DFT results

Ba1 Cu3 In1 (I4mm, #107), on the lattice of BaAg3In
functional: HSE06
computed band gap: 0.00 eV

Ir1 Si1 Te1 (P21/c, #14)
functional: HSE06
computed band gap: 1.56 eV

Ga1 Ge2 Sb1 (I-42d, #122), at 6 GPa
functional: HSE06
computed band gap: 0.68 eV

Na2ThPbSeS3 (Pm)
functional: r²SCANh+SOC
computed band gap: 2.50 eV

Ca3CoC4 (C2/m)
functional: optB88-vdW
computed band gap: 0.00 eV

As2 Sr2 Zn1 (P3m1, #156)
functional: LDA
computed band gap: 0.00 eV

Al1 Cu4 Hf1 (F-43m, #216)
functional: HISS+SOC
computed band gap: 0.00 eV

ordered Ba0.5Sr0.5Zn (P4/mmm, #123)
functional: PBEsol+D3(BJ)
computed band gap: 0.00 eV